Task: estimate the the learned potential PET-MAD, at its own relaxed structure and not DFT's result for strontium hafnium oxide (SrHf₂O₅) in Pnma.
Answer: MLIP-relaxed volume 13.22 Å³/atom, ML-potential energy of formation for structures optimised with the same potential -3.558 eV atom⁻¹ and machine-learned force field energy above the hull of competing phases at MLFF-optimised geometries 163 meV/atom